Within DFT-PBEsol, 4H-SiC (P6₃mc) (-1% biaxial strain in the (0001) plane) is found to have an energy relative to the unstrained cell of 4.002 meV/atom and a mean in-plane stress, positive in tension of -6.231 GPa.